{"compound": "fluorite-type CoSi2", "space_group": "Fm-3m", "system": "wavelength: 555, thickness: 200", "method": "PBEsol, from the optical spectrum", "plasma energy of the free electrons [eV]": 6.46, "observed": "plasma energy = 5.8 eV (optical)"}
{"compound": "Hf5CuPb3", "space_group": "P6_3/mcm", "method": "r2SCAN, from the optical spectrum", "plasma energy of the free electrons [eV]": 2.92}
{"compound": "SrBi2", "space_group": "C2/m", "method": "r2SCAN+rVV10, from the optical spectrum", "plasma energy of the free electrons [eV]": 3.66}
{"compound": "Hf9W4Se", "space_group": "P6_3/mmc", "method": "r2SCAN, from the optical spectrum", "plasma energy of the free electrons [eV]": 2.08}
{"compound": "TbS", "space_group": "Pm-3m", "system": "wavelength: 633, thickness: 10", "method": "PBEsol, from the optical spectrum", "plasma energy of the free electrons [eV]": 5.40}
{"compound": "MgPdAu4", "space_group": "C2/m", "method": "r2SCAN, from the optical spectrum", "plasma energy of the free electrons [eV]": 6.73}
{"compound": "Nd2Pd2Ag", "space_group": "P4/mbm", "method": "r2SCAN, from the optical spectrum", "plasma energy of the free electrons [eV]": 3.51}
{"compound": "B2 YMg", "method": "r2SCAN, from the optical spectrum", "plasma energy of the free electrons [eV]": 4.11}
{"compound": "YCo2Ge2", "space_group": "I4/mmm", "system": "wavelength: 633, thickness: 10", "method": "PBEsol, from the optical spectrum", "plasma energy of the free electrons [eV]": 3.81}
{"compound": "HfNi2Si3", "space_group": "I4/mmm", "method": "r2SCAN, from the optical spectrum", "plasma energy of the free electrons [eV]": 3.78}
{"compound": "HfMoGe", "space_group": "Pnma", "method": "r2SCAN, from the optical spectrum", "plasma energy of the free electrons [eV]": 3.13}
{"compound": "MgTi3N4", "space_group": "Cmmm", "method": "r2SCAN, from the optical spectrum", "plasma energy of the free electrons [eV]": 5.10}
{"compound": "Sc4TiN5", "space_group": "I4/m", "system": "wavelength: 555, thickness: 200", "method": "PBEsol, from the optical spectrum", "plasma energy of the free electrons [eV]": 4.16}
{"compound": "Hf3SnN", "space_group": "Cmcm", "method": "r2SCAN, from the optical spectrum", "plasma energy of the free electrons [eV]": 3.53}
{"compound": "Ta2Te", "space_group": "P4/nmm", "method": "r2SCAN+rVV10, from the optical spectrum", "plasma energy of the free electrons [eV]": 2.38}
{"compound": "V4W3Al", "space_group": "Pmmm", "system": "wavelength: 633, thickness: 10", "method": "PBEsol, from the optical spectrum", "plasma energy of the free electrons [eV]": 3.89}
{"compound": "Y2AuAl", "space_group": "Amm2", "method": "r2SCAN, from the optical spectrum", "plasma energy of the free electrons [eV]": 3.29}
{"compound": "Cu5As2", "space_group": "Ibam", "method": "r2SCAN+rVV10, from the optical spectrum", "plasma energy of the free electrons [eV]": 4.87}
{"compound": "PrCu2Sn2", "space_group": "P4/nmm", "system": "wavelength: 500, thickness: 10", "method": "r2SCAN, from the optical spectrum", "plasma energy of the free electrons [eV]": 4.59}
{"compound": "TaGa2", "space_group": "Cmmm", "method": "r2SCAN, from the optical spectrum", "plasma energy of the free electrons [eV]": 4.40}
{"compound": "Hf4NbN4", "space_group": "I4/m", "method": "r2SCAN, from the optical spectrum", "plasma energy of the free electrons [eV]": 3.84}
{"compound": "ZrNiGa", "space_group": "P-62m", "method": "r2SCAN, from the optical spectrum", "plasma energy of the free electrons [eV]": 2.86}
{"compound": "ZnMn2Te4", "space_group": "Fd-3m", "method": "r2SCAN, from the optical spectrum", "plasma energy of the free electrons [eV]": 2.35}
{"compound": "La4Te3S", "space_group": "R-3m", "method": "r2SCAN+rVV10, from the optical spectrum", "plasma energy of the free electrons [eV]": 2.85}
{"compound": "Ta4Al3", "space_group": "P6/mmm", "method": "r2SCAN, from the optical spectrum", "plasma energy of the free electrons [eV]": 4.22}
{"compound": "In4Bi3As", "space_group": "Pm-3m", "method": "r2SCAN+rVV10, from the optical spectrum", "plasma energy of the free electrons [eV]": 7.09}
{"compound": "BaAlGeF", "space_group": "P4/nmm", "method": "r2SCAN, from the optical spectrum", "plasma energy of the free electrons [eV]": 1.50}
{"compound": "DyScSb", "space_group": "P4/nmm", "method": "r2SCAN, from the optical spectrum", "plasma energy of the free electrons [eV]": 2.95}
{"compound": "Sc2Mo", "space_group": "Cmcm", "method": "r2SCAN, from the optical spectrum", "plasma energy of the free electrons [eV]": 2.30}
{"compound": "Ni3Sn4", "space_group": "C2/m", "method": "r2SCAN, from the optical spectrum", "plasma energy of the free electrons [eV]": 4.89}
{"compound": "CaCu2", "space_group": "Fd-3m", "method": "r2SCAN, from the optical spectrum", "plasma energy of the free electrons [eV]": 4.43}
{"compound": "LiNi4O5", "space_group": "I4/m", "method": "r2SCAN, from the optical spectrum", "plasma energy of the free electrons [eV]": 2.33}